Simulation summary

1. orthorhombic RbTlF2 (space group Amm2): RPA@r²SCAN formation energy -2.3 eV/atom